Q: What does r2SCAN+rVV10 give for Cl6 Hg1 Pd1 [P-31c]?
A: The average Bader volume of Hg is 20.1 Å³, the average Bader volume of Pd is 12.6 Å³ and the average Bader volume of Cl is 27.8 Å³.

Q: What does r²SCAN give for Ir1 Sn1 Ti1 [Cm]?
A: The linear pressure coefficient of E_g is 3.5 meV/GPa, the calculated bandgap volume deformation potential α_V is -0.52 eV and the bulk modulus is 151 GPa.

Q: What does r²SCAN give for Ca5 Ge1 In4 [P4/mmm]?
A: The heat of formation is -0.57 eV per atom.

Task: estimate the r2SCAN+SOC result for C7H7ClCuN [P21/c].
Answer: SOC-corrected r2SCAN band gap 2.27 eV

Q: What does r²SCAN give for YBO2Se [Cmc21]?
A: The ⟨q_Bader⟩(Y) is 2.14 e, the ⟨q_Bader⟩(B) is 2.43 e, the ⟨q_Bader⟩(O) is -1.61 e and the ⟨q_Bader⟩(Se) is -1.34 e.

Q: What does r2SCAN+U give for Nb3 O10 U1 [Fddd]?
A: The U spin moment magnitude (with SOC) is 0.72 Bohr magnetons and the total spin moment M_spin with spin–orbit coupling (SOC) is 0.94 μB per formula unit.

Task: estimate the r2SCAN+U result for Ce1 O6 U2 [Immm].
Answer: average Bader volume of Ce 15.4 Å³, average Bader volume of U 15.8 Å³ and average Bader volume of O 12.5 Å³

Task: estimate the r²SCAN result for TbBS3 [Pna21].
Answer: m_h* along c 1.3 mₑ, hole effective mass along the a axis 3.3 mₑ and hole mass along the b-axis 4.5 mₑ

Q: What does r2SCAN+rVV10 shifted to the HSE06 gap give for BiInS2 [P3m1]?
A: The calculated offset of the absorption onset above the band gap is 0.18 eV, the absorption threshold for vertical transitions at α = 10 μm⁻¹ is 1.94 eV, the direct optical absorption coefficient α at λ = 589 nm is 14 per μm and the maximum theoretical PV efficiency for a 0.5-micrometer-thick absorber (direct absorption only) is 24.2 %.

Q: What does r2SCAN+rVV10 give for Ac1 Ca2 Se4 Tl1 [P2/m]?
A: The nearest-neighbour bond length d(Ca–Se) is 2.94 Å, the nearest-neighbour bond length d(Ac–Se) is 3.10 Å and the nearest-neighbour bond length d(Tl–Se) is 3.17 Å.

Task: estimate the r²SCAN result for SrIrIn3 [P21/m].
Answer: nearest-neighbour bond length d(Ir–In) 2.68 Å and nearest-neighbour bond length d(Sr–Ir) 3.33 Å

Q: What does r²SCAN give for Hf2 Ir3 Sn2 [R3m]?
A: The theoretical density is 14.8 g cm⁻³.

Task: estimate the r²SCAN result for Ti2Au6Al [P42/mnm].
Answer: dip position in the reflection spectrum 520 nm and dip reflectance 43 %

Task: estimate the r²SCAN result for TiNi [P-3].
Answer: absorption cross section per unit volume of a small sphere in water from 400 to 700 nm 12 μm²/μm³ and absorption cross section per unit volume of a small sphere in water from 700 to 1350 nm 5.9 μm²/μm³

Task: estimate the r²SCAN result for Al9 Ca1 Cr2 [P6/mmm].
Answer: Cr quadrupolar coupling magnitude 4.31 MHz and position of the highest-frequency peak in the chromium NQR spectrum 2.16 MHz

Q: What does r²SCAN give for YWFe11 [Imm2]?
A: The average Bader volume of Y is 14.2 Å³, the average Bader volume of W is 16.9 Å³ and the average Bader volume of Fe is 13.0 Å³.

Q: What does r²SCAN give for Ag1 Ni1 Sn4 Sr2 [Amm2]?
A: The number of 5p electrons per tin atom in filled states is 3.2 and the normalized first moment of the occupied Sn 5p projected density of states about E_F is -2.55 eV.

Q: What does r²SCAN give for Ni2 S3 Sr1 [P41212]?
A: The V_zz(Sr) is -3.42 ×10²¹ V/m², the strontium electric field gradient (EFG) asymmetry parameter is 0.43, the Sr quadrupolar coupling magnitude is 25.2 MHz, the position of the highest-frequency peak in the strontium NQR spectrum is 4.14 MHz, the V_zz(Ni) is -9.59 ×10²¹ V/m² and the nickel electric field gradient (EFG) asymmetry parameter is 0.55.

Task: estimate the r²SCAN result for Ce1 Sn6 Th1 [P4/mmm].
Answer: Ce spin moment magnitude (with SOC) 0.93 Bohr magnetons

Q: What does r2SCAN shifted to the HSE06 gap give for Ba4 O12 Ru2 W1 [R3m]?
A: The RI at 589 nm (polarization ⊥ c) is 3.01 and the refractive index for 589 nm light polarised parallel to the c-axis is 2.90.

Q: What does r²SCAN give for Ba1 S3 Ti1 [Cc]?
A: The formation energy relative to the convex hull is 0.0 meV/atom, the E_coh is 5.07 eV per atom and the theoretical density is 3.94 g cm⁻³.

Q: What does r²SCAN give for Ag8 Mg1 [I4/mmm]?
A: The ⟨q_Bader⟩(Mg) is 1.57 e and the ⟨q_Bader⟩(Ag) is -0.20 e.

Task: estimate the r²SCAN result for Al9 Hf2 Li1 [P4/mmm].
Answer: real permittivity ε′ at 633 nm -1.4 and imaginary part of the relative permittivity at 633 nm 30

Q: What does r²SCAN give for CuNiPtS4 [Imma]?
A: The average Bader volume of Cu is 13.9 Å³, the average Bader volume of Ni is 9.6 Å³, the average Bader volume of Pt is 15.4 Å³ and the average Bader volume of S is 19.5 Å³.

Q: What does r²SCAN give for Nb3 Sb2 Ti3 [R32]?
A: The number of 3d electrons per titanium atom in filled states is 2.9, the normalized first moment of the occupied Ti 3d projected density of states about E_F is -1.40 eV, the number of 4d electrons per niobium atom in filled states is 4.5, the normalized first moment of the occupied Nb 4d projected density of states about E_F is -1.74 eV, the number of 5s electrons per antimony atom in filled states is 1.4 and the normalized first moment of the occupied Sb 5s projected density of states about E_F is -10.57 eV.

Q: What does r2SCAN+rVV10 give for C16H14Ag4I5N [Pc]?
A: The heat of formation is -0.08 eV per atom.

Task: estimate the r²SCAN result for Ca5 Cd4 Sr1 [P4/mmm].
Answer: density of states at the Fermi level 0.74 per eV per atom

Task: estimate the r²SCAN result for Ac1 Ag1 Mg2 [Cmcm].
Answer: average Bader volume of Ac 32.8 Å³, average Bader volume of Mg 15.2 Å³ and average Bader volume of Ag 44.9 Å³

Q: What does HSE06 give for Ag2 F8 Ta1 [C2/m]?
A: The maximum absolute local magnetic moment on Ag (atomic-sphere integration) is 0.32 Bohr magnetons and the maximum absolute local magnetic moment on F (atomic-sphere integration) is 0.16 Bohr magnetons.

Task: estimate the r²SCAN result for Al4 Pt3 Ru1 Y2 [P-4m2].
Answer: absorption cross section per unit volume of a small sphere in water from 400 to 700 nm 21 μm²/μm³ and absorption cross section per unit volume of a small sphere in water from 700 to 1350 nm 5.8 μm²/μm³

Q: What does r2SCAN+rVV10 give for Fr2 I6 Pt1 [Fm-3m]?
A: The number of 5d electrons per platinum atom in filled states is 8.7, the mean energy of the filled platinum 5d states measured from the valence band edge is -3.56 eV, the number of 5p electrons per iodine atom in filled states is 5.3 and the mean energy of the filled iodine 5p states measured from the valence band edge is -1.54 eV.

Task: estimate the r2SCAN+rVV10 result for C14H9IN2 [P-1].
Answer: energy separation between the two highest valence bands 0.03 eV